InMg8Pd2 (C2/m); DFT (r2SCAN); plasma frequency ωp 5.11 eV; rms band velocity at the Fermi level 8.44 ×10⁵ m/s; ρ0 × λ 17.0 ×10⁻¹⁶ Ω m²; minimum plasma frequency 4.18 eV; max. plasma freq. 5.76 eV; ρλ along the most favorable axis 13.8 ×10⁻¹⁶ Ω m²
C2N3OTi6 (C2/m); DFT (r2SCAN); plasma frequency ωp 4.10 eV; rms band velocity at the Fermi level 4.94 ×10⁵ m/s; ρ0 × λ 15.3 ×10⁻¹⁶ Ω m²; minimum plasma frequency 2.95 eV; max. plasma freq. 5.30 eV; ρλ along the most favorable axis 9.70 ×10⁻¹⁶ Ω m²
Zr6CoAu2 (P-62m); DFT (r2SCAN); plasma frequency ωp 3.12 eV; rms band velocity at the Fermi level 2.32 ×10⁵ m/s; ρ0 × λ 13.0 ×10⁻¹⁶ Ω m²; minimum plasma frequency 2.36 eV; max. plasma freq. 4.24 eV; ρλ along the most favorable axis 7.35 ×10⁻¹⁶ Ω m²
Cu3Li4MnO8 (R-3m); r2SCAN+U; plasma frequency ωp 1.73 eV; rms band velocity at the Fermi level 1.97 ×10⁵ m/s; ρ0 × λ 33.2 ×10⁻¹⁶ Ω m²; minimum plasma frequency 0.12 eV; max. plasma freq. 2.12 eV; ρλ along the most favorable axis 22.2 ×10⁻¹⁶ Ω m²
HfInPd14 (P4/mmm); DFT (r2SCAN); plasma frequency ωp 4.05 eV; rms band velocity at the Fermi level 3.32 ×10⁵ m/s; ρ0 × λ 11.9 ×10⁻¹⁶ Ω m²; minimum plasma frequency 3.62 eV; max. plasma freq. 4.25 eV; ρλ along the most favorable axis 11.2 ×10⁻¹⁶ Ω m²
Ga3GeLa (Cmcm); DFT (r2SCAN); plasma frequency ωp 5.61 eV; rms band velocity at the Fermi level 8.53 ×10⁵ m/s; ρ0 × λ 13.9 ×10⁻¹⁶ Ω m²; minimum plasma frequency 3.35 eV; max. plasma freq. 6.47 eV; ρλ along the most favorable axis 10.7 ×10⁻¹⁶ Ω m²
Ir2LaNiSc2Sn3 (Amm2); DFT (r2SCAN); plasma frequency ωp 3.38 eV; rms band velocity at the Fermi level 4.82 ×10⁵ m/s; ρ0 × λ 22.0 ×10⁻¹⁶ Ω m²; minimum plasma frequency 2.27 eV; max. plasma freq. 4.86 eV; ρλ along the most favorable axis 10.8 ×10⁻¹⁶ Ω m²
LaRhAg (Pmma); DFT (r2SCAN); plasma frequency ωp 3.43 eV; rms band velocity at the Fermi level 4.36 ×10⁵ m/s; ρ0 × λ 19.8 ×10⁻¹⁶ Ω m²; minimum plasma frequency 3.09 eV; max. plasma freq. 4.01 eV; ρλ along the most favorable axis 14.6 ×10⁻¹⁶ Ω m²
C15Pr12Re5 (P-62m); DFT (r2SCAN); plasma frequency ωp 1.17 eV; rms band velocity at the Fermi level 2.03 ×10⁵ m/s; ρ0 × λ 81.3 ×10⁻¹⁶ Ω m²; minimum plasma frequency 0.93 eV; max. plasma freq. 1.55 eV; ρλ along the most favorable axis 51.8 ×10⁻¹⁶ Ω m²
Ag6InSb (Pmm2); DFT (r2SCAN); plasma frequency ωp 5.62 eV; rms band velocity at the Fermi level 9.22 ×10⁵ m/s; ρ0 × λ 15.1 ×10⁻¹⁶ Ω m²; minimum plasma frequency 5.11 eV; max. plasma freq. 6.47 eV; ρλ along the most favorable axis 12.4 ×10⁻¹⁶ Ω m²
CaPtZn11 (C2/m); DFT (r2SCAN); plasma frequency ωp 5.40 eV; rms band velocity at the Fermi level 7.45 ×10⁵ m/s; ρ0 × λ 13.5 ×10⁻¹⁶ Ω m²; minimum plasma frequency 4.71 eV; max. plasma freq. 6.15 eV; ρλ along the most favorable axis 11.0 ×10⁻¹⁶ Ω m²
Sc3CoIr2Sn3 (P-62m); DFT (r2SCAN); plasma frequency ωp 2.78 eV; rms band velocity at the Fermi level 4.04 ×10⁵ m/s; ρ0 × λ 28.2 ×10⁻¹⁶ Ω m²; minimum plasma frequency 2.13 eV; max. plasma freq. 3.76 eV; ρλ along the most favorable axis 18.7 ×10⁻¹⁶ Ω m²
Au4Cu5Rh (P4/mmm); DFT (r2SCAN); plasma frequency ωp 5.61 eV; rms band velocity at the Fermi level 6.04 ×10⁵ m/s; ρ0 × λ 10.5 ×10⁻¹⁶ Ω m²; minimum plasma frequency 3.97 eV; max. plasma freq. 6.28 eV; ρλ along the most favorable axis 8.55 ×10⁻¹⁶ Ω m²
PdRuZr2 (P4/mmm); DFT (r2SCAN); plasma frequency ωp 5.22 eV; rms band velocity at the Fermi level 4.87 ×10⁵ m/s; ρ0 × λ 9.25 ×10⁻¹⁶ Ω m²; minimum plasma frequency 4.92 eV; max. plasma freq. 5.78 eV; ρλ along the most favorable axis 7.79 ×10⁻¹⁶ Ω m²
Co3Si (P6_3/mmc); DFT (r2SCAN); plasma frequency ωp 4.81 eV; rms band velocity at the Fermi level 4.30 ×10⁵ m/s; ρ0 × λ 11.7 ×10⁻¹⁶ Ω m²; minimum plasma frequency 4.06 eV; max. plasma freq. 6.03 eV; ρλ along the most favorable axis 8.14 ×10⁻¹⁶ Ω m²
Ba4SnBi (I41/amd); DFT (r2SCAN); plasma frequency ωp 1.92 eV; rms band velocity at the Fermi level 4.87 ×10⁵ m/s; ρ0 × λ 70.9 ×10⁻¹⁶ Ω m²; minimum plasma frequency 1.85 eV; max. plasma freq. 1.95 eV; ρλ along the most favorable axis 69.0 ×10⁻¹⁶ Ω m²
CNTi4Zn2 (P-3m1); DFT (r2SCAN); plasma frequency ωp 3.82 eV; rms band velocity at the Fermi level 3.77 ×10⁵ m/s; ρ0 × λ 13.6 ×10⁻¹⁶ Ω m²; minimum plasma frequency 1.91 eV; max. plasma freq. 4.48 eV; ρλ along the most favorable axis 10.1 ×10⁻¹⁶ Ω m²
In3Se2 (Fdd2); r2SCAN+rVV10; plasma frequency ωp 2.43 eV; rms band velocity at the Fermi level 6.20 ×10⁵ m/s; ρ0 × λ 53.2 ×10⁻¹⁶ Ω m²; minimum plasma frequency 1.98 eV; max. plasma freq. 2.94 eV; ρλ along the most favorable axis 40.5 ×10⁻¹⁶ Ω m²
Ca3InMg (Cmcm); DFT (r2SCAN); plasma frequency ωp 3.23 eV; rms band velocity at the Fermi level 4.71 ×10⁵ m/s; ρ0 × λ 23.6 ×10⁻¹⁶ Ω m²; minimum plasma frequency 3.11 eV; max. plasma freq. 3.41 eV; ρλ along the most favorable axis 22.8 ×10⁻¹⁶ Ω m²
F9K3Zn2 (P-3m1); DFT (r2SCAN); plasma frequency ωp 1.00 eV; rms band velocity at the Fermi level 1.21 ×10⁵ m/s; ρ0 × λ 69.5 ×10⁻¹⁶ Ω m²; minimum plasma frequency 0.45 eV; max. plasma freq. 1.19 eV; ρλ along the most favorable axis 49.9 ×10⁻¹⁶ Ω m²
C8Sr (P6/mmm); DFT (r2SCAN); plasma frequency ωp 5.14 eV; rms band velocity at the Fermi level 7.32 ×10⁵ m/s; ρ0 × λ 14.9 ×10⁻¹⁶ Ω m²; minimum plasma frequency 1.67 eV; max. plasma freq. 6.19 eV; ρλ along the most favorable axis 10.6 ×10⁻¹⁶ Ω m²
CoMo5V6 (Immm); DFT (r2SCAN); plasma frequency ωp 5.10 eV; rms band velocity at the Fermi level 4.80 ×10⁵ m/s; ρ0 × λ 9.86 ×10⁻¹⁶ Ω m²; minimum plasma frequency 4.82 eV; max. plasma freq. 5.56 eV; ρλ along the most favorable axis 8.75 ×10⁻¹⁶ Ω m²
CsPa2S5 (Immm); r2SCAN+rVV10; plasma frequency ωp 1.05 eV; rms band velocity at the Fermi level 2.03 ×10⁵ m/s; ρ0 × λ 92.4 ×10⁻¹⁶ Ω m²; minimum plasma frequency 0.17 eV; max. plasma freq. 1.74 eV; ρλ along the most favorable axis 33.3 ×10⁻¹⁶ Ω m²
Cu5Sn (Cmmm); DFT (r2SCAN); plasma frequency ωp 7.86 eV; rms band velocity at the Fermi level 10.6 ×10⁵ m/s; ρ0 × λ 8.70 ×10⁻¹⁶ Ω m²; minimum plasma frequency 7.65 eV; max. plasma freq. 8.18 eV; ρλ along the most favorable axis 8.08 ×10⁻¹⁶ Ω m²
CaO6Ra2Ru (Fm-3m); DFT (r2SCAN); plasma frequency ωp 0.78 eV; rms band velocity at the Fermi level 0.92 ×10⁵ m/s; ρ0 × λ 85.5 ×10⁻¹⁶ Ω m²
Al4Cu3GaLa2 (P-4m2); DFT (r2SCAN); plasma frequency ωp 4.66 eV; rms band velocity at the Fermi level 6.21 ×10⁵ m/s; ρ0 × λ 14.6 ×10⁻¹⁶ Ω m²; minimum plasma frequency 3.66 eV; max. plasma freq. 5.09 eV; ρλ along the most favorable axis 12.2 ×10⁻¹⁶ Ω m²
Sc9Al3O2 (P-3m1); DFT (r2SCAN); plasma frequency ωp 2.33 eV; rms band velocity at the Fermi level 2.50 ×10⁵ m/s; ρ0 × λ 24.2 ×10⁻¹⁶ Ω m²; minimum plasma frequency 2.08 eV; max. plasma freq. 2.45 eV; ρλ along the most favorable axis 21.5 ×10⁻¹⁶ Ω m²
Ca2Ga4Ir3Zn (P-4m2); DFT (r2SCAN); plasma frequency ωp 4.15 eV; rms band velocity at the Fermi level 5.12 ×10⁵ m/s; ρ0 × λ 15.3 ×10⁻¹⁶ Ω m²; minimum plasma frequency 2.94 eV; max. plasma freq. 4.64 eV; ρλ along the most favorable axis 12.6 ×10⁻¹⁶ Ω m²
MnPt6Ti (P4/mmm); DFT (r2SCAN); plasma frequency ωp 4.58 eV; rms band velocity at the Fermi level 4.25 ×10⁵ m/s; ρ0 × λ 11.0 ×10⁻¹⁶ Ω m²; minimum plasma frequency 4.14 eV; max. plasma freq. 4.79 eV; ρλ along the most favorable axis 10.3 ×10⁻¹⁶ Ω m²
Co4RhZr (F-43m); DFT (r2SCAN); plasma frequency ωp 3.06 eV; rms band velocity at the Fermi level 2.93 ×10⁵ m/s; ρ0 × λ 19.2 ×10⁻¹⁶ Ω m²; degree of spin polarization of the current 63 %
Sr2Pt8As (Amm2); DFT (r2SCAN); plasma frequency ωp 3.49 eV; rms band velocity at the Fermi level 4.36 ×10⁵ m/s; ρ0 × λ 18.9 ×10⁻¹⁶ Ω m²; minimum plasma frequency 2.69 eV; max. plasma freq. 4.40 eV; ρλ along the most favorable axis 12.3 ×10⁻¹⁶ Ω m²
CuPtSn2Y (I-4m2); DFT (r2SCAN); plasma frequency ωp 5.35 eV; rms band velocity at the Fermi level 8.19 ×10⁵ m/s; ρ0 × λ 14.5 ×10⁻¹⁶ Ω m²; minimum plasma frequency 4.73 eV; max. plasma freq. 6.43 eV; ρλ along the most favorable axis 10.1 ×10⁻¹⁶ Ω m²